Calculated properties

compound  system  theory  result
TS1 structure on the aqueous-phase pathway for Si–O scission of Si(OSiH3)F2-OSiH3 (a molecular model of SiO2) by the HF2⁻ anion  3 further explicit waters, etchant at 1 mol/L, associative path; at this point: Si-F forms  B3LYP-D4/C-PCM  internuclear distance of the scissile Si–O bond to the leaving group 1.613 Å; magnitude of the imaginary wavenumber 149 cm-1; Si···F distance for the bond being formed 2.226 Å; bond angle between the attacking and departing groups 82 degrees
intermediate in the aqueous cleavage of the Si-O bond of Si(OSiH3)(OH)2-OSiH3 (a cluster model of SiO2) by water (helped by ethylenediamine)  3 further explicit waters, etchant at 1 mol/L, associative path; at this point: adduct  B3LYP-D4/C-PCM  internuclear distance of the scissile Si–O bond to the leaving group 1.802 Å
first transition state in the aqueous cleavage of the Si-O bond of Si(OSiH3)2F-OSiH3 (a cluster model of SiO2) by acid hydrolysis with H3O⁺  3 further explicit waters, etchant at 1 mol/L, associative path; at this point: Si-O forms  B3LYP-D4/C-PCM  internuclear distance of the scissile Si–O bond to the leaving group 1.621 Å; magnitude of the imaginary wavenumber 97 cm-1; Si···O distance for the bond being formed 2.264 Å; bond angle between the attacking and departing groups 80 degrees
reactant complex for the gas-phase reaction of Si(CH3)3(OCH3) with Si(NH2)(OSiH3)3 to give Si(CH3)3(NHSi(OSiH3)3) and CH3OH  singlet; second reactant: a molecular model of an amino group on oxide; surface modeled: silicon oxynitride  ωB97X-D3(BJ)  d(Si–O) for the bond broken by the reaction 1.67 Å; Si–O Mayer BO (bond cleaved in the reaction) 1.00; d(H–N) for the bond broken by the reaction 1.01 Å; H–N Mayer BO (bond cleaved in the reaction) 0.92; d(Si–N) for the bond formed by the reaction 4.13 Å; Mayer bond index of the Si-N bond that the reaction creates 0.00